Calculated properties

crystal & symmetry & theory & ν$_{VRH}$ & isotropic aggregate V$_{P}$ [km/s] & isotropic aggregate V$_{S}$ [km/s] & elastic-constant Debye temperature T$_{D}$ [K] \\
\hline
TiTaNbCo & #216 & HSE06 & 0.335 & 5.129 & 2.556 & 344.6 \\
Be$_{4}$FePb & #216 & BEEF-vdW & 0.384 & 4.567 & 1.980 & 300.1 \\